tetragonal Li<sub>3</sub>NbO<sub>4</sub> (space group I-42m) was studied in GAM, where its average electron effective mass equals 2.69 m₀.

Within PBEsol, orthorhombic ordered KLi<sub>2</sub>As<sub>0.5</sub>Sb<sub>0.5</sub> (space group Pmm2) is found to have an average electron effective mass of 0.23 m₀.

Mg6HfO8 (space group Fm-3m) was studied in LDA+U, where its average electron effective mass equals 0.37 m₀.

CsRbHgO2 (space group I4mm) was studied in TASK, where its average electron effective mass equals 1.09 m₀.

Within PBEsol+D3, Al4PAs3 (space group Amm2) is found to have an average electron effective mass of 0.30 m₀.

Within r²SCAN, Ba2InBiO6 (space group R-3) is found to have an average electron effective mass of 0.37 m₀.

LiYSTe (space group P3m1) was studied in r²SCAN, where its average electron effective mass equals 0.89 m₀.

tetragonal Al<sub>2</sub>SnTe (space group I-42d) was studied in PBEsol+D3, where its average electron effective mass equals 0.34 m₀.

Al2S2Te (space group I41md) was studied in TASK, where its average electron effective mass equals 0.47 m₀.

tetragonal LiAlI<sub>4</sub> (space group I-4) was studied in SG4 (remark: doubtful: it relaxed to a cell whose proportions differ from the given one's by over 8%), where its average electron effective mass equals 0.92 m₀.

Within r²SCAN, tetragonal ordered Cs<sub>0.5</sub>Rb<sub>0.5</sub>MgSb (space group P4mm) is found to have an average electron effective mass of 0.30 m₀.

Within r²SCAN, In3BP4 (space group P-4m2) (remark: doubtful) is found to have an average electron effective mass of 0.27 m₀.

triclinic BeCdGeSO<sub>3</sub> (space group P1) was studied in PBEsol, where its average electron effective mass equals 0.28 m₀.

monoclinic ordered Rb<sub>0.5</sub>K<sub>0.5</sub>AsF<sub>4</sub> (space group C2) was studied in r²SCAN, where its average electron effective mass equals 1.62 m₀.

Cs2ZnSnTe4 (space group I-42m) was studied in r²SCAN, where its average electron effective mass equals 0.44 m₀.

monoclinic ordered Sn<sub>0.5</sub>Ge<sub>0.5</sub>Se<sub>0.5</sub>Te<sub>0.5</sub> (space group P2<sub>1</sub>/m) was studied in optB88-vdW, where its average electron effective mass equals 0.20 m₀.

Within GLLB-SC, orthorhombic BaPb<sub>3</sub>S<sub>4</sub> (space group Cmmm) (remark: doubtful) is found to have an average electron effective mass of 0.23 m₀.

Within vdW-DF3-opt1, orthorhombic ordered K<sub>0.75</sub>Na<sub>0.25</sub>CN (space group Fmm2) (remark: doubtful) is found to have an average electron effective mass of 1.74 m₀.

Within PBEsol, cubic LiTaOsGe (space group F-43m) is found to have an average electron effective mass of 0.36 m₀.

Within HSE06, CuGaBr4 (space group I-4) is found to have an average electron effective mass of 0.43 m₀.

HfSn3S4Se4 (space group P3m1) was studied in LDA, where its average electron effective mass equals 0.54 m₀.

tetragonal ordered BaZr<sub>0.5</sub>Ti<sub>0.5</sub>N<sub>2</sub> (space group P4mm) was studied in LAK, where its average electron effective mass equals 0.38 m₀.

Within MGGAC, Hf2Pt2GeSn (space group R3m) is found to have an average electron effective mass of 0.79 m₀.

orthorhombic ScPO<sub>4</sub> (space group Cmmm) was studied in r²SCAN, where its average electron effective mass equals 0.55 m₀.

Within LDA, CdAlPS (space group R3m) is found to have an average electron effective mass of 0.17 m₀.

Within r²SCAN, triclinic MgGa<sub>2</sub>Te<sub>3</sub>Se (space group P1) (remark: doubtful) is found to have an average electron effective mass of 0.43 m₀.

Within PBEsol, rhombohedral PbSc<sub>2</sub>SnO<sub>6</sub> (space group R3) is found to have an average electron effective mass of 0.75 m₀.

Within r²SCAN, rhombohedral RbBrCl<sub>2</sub> (space group R-3m) is found to have an average electron effective mass of 1.16 m₀.

Na2CdSiSe4 (space group I-42m) was studied in PBEsol, where its average electron effective mass equals 0.19 m₀.

orthorhombic ordered Ba<sub>0.5</sub>Sr<sub>0.5</sub>ZrO<sub>3</sub> (space group Imm2) was studied in LDA, where its average electron effective mass equals 0.65 m₀.

tetragonal ordered Sr<sub>0.25</sub>Ca<sub>0.75</sub>S (space group P4/mmm) was studied in BEEF-vdW (remark: doubtful), where its average electron effective mass equals 0.46 m₀.

Zr3As2O3 (space group Cmcm) was studied in HSE06, where its average electron effective mass equals 0.82 m₀.